First-principles data

Rb₂TlBiCl₆ [Fm3̄m, no. 225], at the lattice parameters of Cs₂TlBiCl₆
functional: DFT-PBEsol
electron band mass: 0.27 m_e

Li₃SbNi₂O₆ [C2/c, no. 15]
functional: DFT-PBEsol
remark: doubtful: the gap is so narrow that the bands may be inverted
electron band mass: 0.57 m_e

PbSrZr₂O₆ [Amm2, no. 38]
functional: DFT (LDA)
remark: doubtful
electron band mass: 0.94 m_e

MgGeSSe [R3m]
functional: DFT-PBEsol
electron band mass: 0.27 m_e

Cd₇S₄Se₃ [R3m, no. 160]
functional: DFT-PBEsol
electron band mass: 0.08 m_e

BaPbTi2O6 [P4/mmm]
functional: DFT (LDA)
remark: doubtful
electron band mass: 0.61 m_e

glaserite-type K3NaSe2O8 [P-3m1], +3% uniaxial strain along [1-100], other dimensions held
functional: SCAN
electron band mass: 0.56 m_e

SnGe3S2Se2 [Pm]
functional: DFT-PBE
electron band mass: 0.22 m_e

cadmium cobaltite (CdCo₂O₄) [Pmmn, no. 59]
functional: DFT-r2SCAN
remark: doubtful
electron band mass: 0.71 m_e

KBSi₂O₆ [P2₁2₁2₁, no. 19], under an applied pressure of 1.5 GPa
functional: r2SCAN+D3(BJ)-ATM
electron band mass: 0.52 m_e

Ge₃Si₃N₈ [P3, no. 143]
functional: DFT-PBEsol
electron band mass: 0.39 m_e

YAlIn₂N₄ [Pmm2, no. 25]
functional: DFT-PBEsol
electron band mass: 0.09 m_e

Al₈P₇As [R3m, no. 160], +1.5% (0001) biaxial strain
functional: DFT-PBE
electron band mass: 0.34 m_e

AlGaHfMoO₈ [Cm, no. 8], +1.2% (010) biaxial strain
functional: DFT-r2SCAN
electron band mass: 2.00 m_e

WSSe, isolated sheet
functional: PW91
electron band mass: 0.34 m_e

Li₂NiHfS₄ [P2/m, no. 10]
functional: rSCAN
remark: doubtful: the gap is so narrow that the bands may be inverted
electron band mass: 0.40 m_e

RbCa₄AsO₃ [P6̄m2, no. 187], at the lattice parameters of KCa₄AsO₃
functional: DFT-PBE
electron band mass: 0.38 m_e

Cu₂GaScO₄ [P3̄m1, no. 164]
functional: DFT-PBEsol
electron band mass: 0.48 m_e

Ca2BiNbO6 [I4/m]
functional: DFT-PBE
electron band mass: 0.60 m_e

rocksalt lithium chloride [Fm3̄m, no. 225]
functional: DFT (LDA)
electron band mass: 0.45 m_e

CsKCl2 [Cmcm], on the lattice of CsAgCl2
functional: revPBE+D3(BJ)
electron band mass: 0.47 m_e

Mo₂S₃Se [P3m1, no. 156]
functional: GFN1-xTB (tight binding)
remark: doubtful: it relaxed to a cell whose proportions differ from the given one's by over 8%
electron band mass: 0.81 m_e

MgZnO₂ [Cm, no. 8], +4.5% axial strain in the [010] direction
functional: r2SCAN+rVV10
electron band mass: 0.28 m_e

GaAlO₃ [R3m, no. 160], +2% (0001) biaxial strain
functional: DFT-PBEsol
electron band mass: 0.29 m_e